Calculated properties

Compound	Space group	Theory	Remark	Result
CsKAsH	P3m1	DFT-LDA	doubtful: it relaxed to a cell whose proportions differ from the given one's by over 8%	electron effective mass m* 0.25 m_0
Pt₂CuAl	Pmmm	DFT (PBEsol)	doubtful	average Fermi velocity 8.393 10⁵ m/s